DFT results

amorphous InGaZnO4, O atom (bonded to 2 In and 2 Zn; 3.80 Å from the defect) at an O vacancy holding two H (charge +2; as one H on metal and a hydroxyl; the missing O was bonded to 3 In and 1 Ga; nearest metals In at 2.1 Å, In at 2.2 Å, Ga at 2.3 Å, In at 2.4 Å and Ga at 3.4 Å) by r2SCAN meta-GGA (remark: such values missed their lab check; a learned potential made the glass) => NQCC C_Q for ¹⁷O 3.38 MHz, electric field gradient asymmetry parameter 0.84
In-Ga-Zn oxide (amorphous, 5:1:3 metal atomic ratio), O atom (bonded to 2 In and 1 Zn; to 2 In and 2 Zn without the defect; 2.71 Å from the defect) at an O vacancy (charge +2; the missing O was bonded to 1 Ga and 2 Zn; nearest metals Zn at 2.4 Å, Ga at 2.5 Å, Zn at 2.7 Å, Zn at 3.0 Å and Zn at 3.4 Å) by HSE06 on r2SCAN geometries (remark: such values missed their lab check; a learned potential made the glass; includes a lasting rearrangement of the glass) => NQCC C_Q for ¹⁷O 5.12 MHz
In-Ga-Zn oxide (amorphous, 1:3:6 metal atomic ratio), O atom (bonded to 4 Zn; 3.51 Å from the defect) at an O vacancy holding one H (charge +1; as H on metal; the missing O was bonded to 2 Ga and 2 Zn; nearest metals Ga at 1.8 Å, Ga at 2.3 Å, Zn at 2.3 Å, Zn at 2.5 Å and Zn at 3.2 Å) by LAK on r2SCAN geometries (remark: such values missed their lab check; a learned potential made the glass) => NQCC C_Q for ¹⁷O -1.90 MHz
amorphous In-Ga-Zn oxide (In:Ga:Zn = 2:1:1), O atom (bonded to 4 In; 3.07 Å from the defect) at interstitial H (charge -1; as H on metal; nearest metals Zn at 1.5 Å, Ga at 2.1 Å, In at 2.6 Å, In at 3.2 Å and Ga at 3.5 Å) by HSE06 on r2SCAN geometries (remark: such values missed their lab check; a learned potential made the glass; usually not the lowest form at this charge) => NQCC C_Q for ¹⁷O 2.58 MHz